Simulation summary

LDA run on zinc cadmium telluride (ZnCdTe2) [No. 115], Bi_Zn, 1 in 8 finished: energy of substitution = 2.11 eV
r²SCAN+rVV10 run on fluorite-type PtGa2 [No. 225], Co_Pt, 1 in 8 (remark: doubtful: it includes the strain energy of another functional's geometry) finished: energy of substitution = 1.50 eV
PET-OMat-S (machine-learned potential) run on Ba2NbTiO6 [P4/mmm], Ta substituting for Ti, 1 in 4 finished: energy of substitution = 0.77 eV
r2SCAN run on TiSb2 [I4/mcm], Mo substituting for Ti, 1 in 8 finished: energy of substitution = 1.61 eV
PBE run on half-Heusler ScPtSb, Ca_Sc, 1 in 16 (remark: doubtful: it includes the strain energy of another functional's geometry) finished: energy of substitution = 0.62 eV
r2SCAN run on Pb3SnSeTe3 [No. 123], Bi_Se, 1 in 4 finished: energy of substitution = 1.78 eV
SevenNet-0 (machine-learned potential) run on indium gallium aluminum phosphide (In3Ga4AlP8) [No. 6], Zn_Ga (site 2 of 4), 1 in 8 finished: energy of substitution = 0.41 eV
PBEsol run on gallium aluminum nitride (Ga5AlN6) [No. 156], P_N (site 2 of 6), 1 in 24 finished: energy of substitution = 2.75 eV